Calculated properties

monoclinic Br4CrLi in #10 was studied in r2SCAN+rVV10 (remark: the magnetic order is undecided), where its magnetic moment equals 0.50 μB per atom.

monoclinic Mg3SSe2 in #9 was studied in perturbation theory (r2SCAN), where its ε∞ (AMSET input) equals 4.1.

Within DD-r2SCANH with spin-orbit coupling, monoclinic BiO4Y in #13 is found to have a DD-r2SCANH minimum direct gap minus fundamental gap of 0.05 eV.

ZnAlSbTe in P3m1 was studied in r2SCAN with the gap of HSE06, with independent particles, where its film k at 193 nm equals 2.51 and its n_film(193 nm) equals 1.38.